| Compound | Space group | System | Theory | Average nearest-neighbor distance [Å] | Film thickness (nucleus to nucleus) [Å] | Minimum nearest-neighbour distance [Å] |
|---|---|---|---|---|---|---|
| (001)-oriented monoclinic Pd2Au3Sn2 surface | C2/m | 7.7 Å thin film | DFT-PBEsol | 2.691 | 5.899 | 2.626 |